HSE run on α-Si₃N₄ (space group P31c), +3.6% shear, axes [0001] and [112̄0] finished: avg. NN distance rNN = 1.724 Å, shortest Si nearest-neighbour distance = 1.708 Å, first-shell Si bond distance (max.) = 1.755 Å
r²SCAN run on brookite (TiO₂), (001) in-plane biaxial strain of +1.5%, no out-of-plane cell relaxation finished: avg. NN distance rNN = 1.907 Å, shortest Ti nearest-neighbour distance = 1.885 Å, first-shell Ti bond distance (max.) = 2.072 Å
r²SCAN run on Ba₂HgSbBi (space group Cmc2₁), (001) in-plane biaxial strain of +1.5%, no out-of-plane cell relaxation finished: avg. NN distance rNN = 3.242 Å, shortest Ba nearest-neighbour distance = 3.485 Å, first-shell Ba bond distance (max.) = 3.649 Å
r²SCAN run on YAu2SnAl (space group P4/nmm), on the lattice of YAu2GaAl finished: avg. NN distance rNN = 2.673 Å, mean bond length between the Sn site and its 5 nearest neighbours = 2.628 Å
r²SCAN run on TiPtRu₂Si₄ (space group Pm), in the TiPtNi₂Si₄ lattice finished: avg. NN distance rNN = 2.384 Å, mean bond length between the Ru site and its 10 nearest neighbours = 2.581 Å
r²SCAN run on Pt5TiGe3 (space group Amm2), on the lattice of Pt5NiGe3 finished: avg. NN distance rNN = 2.505 Å, mean bond length between the Ti site and its 12 nearest neighbours = 2.704 Å
r2SCAN+rVV10 run on NbHfPt₂Se₈ (space group C2/m), in the NbHfPt₂S₈ lattice finished: avg. NN distance rNN = 2.528 Å, mean bond length between the Se site and its 3 nearest neighbours = 2.533 Å
r²SCAN run on La₂Zn₅Sn₃ (space group P4̄m2), in the La₂Zn₅Ga₃ lattice finished: avg. NN distance rNN = 2.650 Å, average first-shell bond length around the Sn site = 2.718 Å
r²SCAN run on Pt₆Cu₈SnPb (space group P1̄), (001) in-plane biaxial strain of -1.5%, no out-of-plane cell relaxation finished: avg. NN distance rNN = 2.604 Å, shortest Pt nearest-neighbour distance = 2.553 Å, first-shell Pt bond distance (max.) = 2.815 Å
GGA-PBEsol run on InCrFCl₂ (space group P4/mmm), ↑↑↓ spin order finished: avg. NN distance rNN = 2.436 Å
r²SCAN run on Mo₅Ge₃ (space group I4/mcm), -2.25% axial strain along [110] at fixed cross-section finished: avg. NN distance rNN = 2.533 Å, shortest Ge nearest-neighbour distance = 2.479 Å, first-shell Ge bond distance (max.) = 2.823 Å
GGA-PBEsol run on FeB (space group Cmcm), 120° spin spiral finished: avg. NN distance rNN = 1.964 Å
r²SCAN run on Zr3O (space group P6322), +3% biaxial strain in the (11-20) plane, other dimensions held finished: avg. NN distance rNN = 2.298 Å, shortest Zr nearest-neighbour distance = 2.289 Å, first-shell Zr bond distance (max.) = 2.327 Å
r²SCAN run on ordered IrGa₀.₂Al₀.₈ (space group P4/mmm), +1.5% shear, axes [110] and [001] finished: avg. NN distance rNN = 2.579 Å, shortest Ir nearest-neighbour distance = 2.577 Å, first-shell Ir bond distance (max.) = 2.637 Å
GGA-PBEsol run on Cr₄AgHgSe₈ (space group F4̄3m), noncollinear tetrahedral spin configuration finished: avg. NN distance rNN = 2.508 Å
r²SCAN run on Sc3IrRhGa (space group I4/mmm), on the lattice of Sc3IrRhSn finished: avg. NN distance rNN = 2.862 Å, mean bond length between the Ga site and its 12 nearest neighbours = 3.138 Å
HSE06+D3 run on Al₂GaSe₃ (space group C2/m), in the Al₂GaS₃ lattice finished: avg. NN distance rNN = 2.401 Å, mean bond length between the Se site and its 3 nearest neighbours = 2.414 Å
GGA-PBEsol run on bcc Fe, 120° spin spiral finished: avg. NN distance rNN = 2.412 Å
GGA-PBEsol run on LuAsSb (space group P4/nmm), on the lattice of CeAsSb finished: avg. NN distance rNN = 2.867 Å, mean bond length between the Lu site and its 9 nearest neighbours = 3.137 Å
GGA-PBEsol run on GdGaO₃ (space group Pm3̄m), in the LaGaO₃ lattice finished: avg. NN distance rNN = 2.093 Å, mean bond length between the Gd site and its 12 nearest neighbours = 2.734 Å
r²SCAN run on TiZrCN (space group R3m), -2.4% axial strain along [11̄00] at fixed cross-section finished: avg. NN distance rNN = 2.176 Å, shortest C nearest-neighbour distance = 2.142 Å, first-shell C bond distance (max.) = 2.276 Å
r²SCAN run on LaPtAl (space group C2/m), in the LaNiAl lattice finished: avg. NN distance rNN = 2.581 Å, mean bond length between the Pt site and its 7 nearest neighbours = 2.683 Å
GGA-PBEsol run on AlCu₅ (space group P2/m), in the NiCu₅ lattice finished: avg. NN distance rNN = 2.488 Å, mean bond length between the Al site and its 12 nearest neighbours = 2.511 Å
HSE run on ordered Ba₀.₈Ca₀.₂Te (space group R3̄m), (0001) in-plane biaxial strain of +3%, no out-of-plane cell relaxation finished: avg. NN distance rNN = 3.507 Å, shortest Ba nearest-neighbour distance = 3.565 Å, first-shell Ba bond distance (max.) = 3.567 Å
r²SCAN run on Mo₂NiAs (space group P2₁/m), in the Ta₂NiAs lattice finished: avg. NN distance rNN = 2.415 Å, average first-shell bond length around the Mo site = 2.746 Å
GGA-PBEsol run on WNb2O6 (space group C2), on the lattice of WTi2O6 finished: avg. NN distance rNN = 1.872 Å, mean bond length between the Nb site and its 4 nearest neighbours = 1.882 Å
r²SCAN run on BaRu2Ga5 (space group Immm) finished: avg. NN distance rNN = 2.571 Å, length of lattice vector a = 4.297 Å, b-axis lattice constant = 7.121 Å, c lattice constant = 10.97 Å, mean bond length between the Ru site and its 7 nearest neighbours = 2.505 Å
r²SCAN run on PdZn4 (space group Immm), on the lattice of PdCu4 finished: avg. NN distance rNN = 2.552 Å, mean bond length between the Zn site and its 12 nearest neighbours = 2.586 Å
HSE run on K2FeO2F4 (space group C2/m) (remark: doubtful: two programs disagree under PBEsol) finished: avg. NN distance rNN = 1.982 Å, length of lattice vector a = 9.559 Å, b-axis lattice constant = 5.868 Å, c lattice constant = 4.653 Å, mean bond length between the Fe site and its 2 nearest neighbours = 1.592 Å
GGA-PBEsol run on Ca2Zn7Al (space group P-4m2), on the lattice of Sr2Zn7Al finished: avg. NN distance rNN = 2.679 Å, mean bond length between the Ca site and its 16 nearest neighbours = 3.349 Å
GGA-PBEsol run on CrRh12Zn3 (space group P4/mmm), on the lattice of CrPt12Zn3 finished: avg. NN distance rNN = 2.713 Å, mean bond length between the Rh site and its 12 nearest neighbours = 2.736 Å
r²SCAN run on ordered Si₀.₅Ge₀.₅O₂ (space group P2₁/c), in the TiGeO₄ lattice finished: avg. NN distance rNN = 1.858 Å, mean bond length between the Si site and its 6 nearest neighbours = 1.881 Å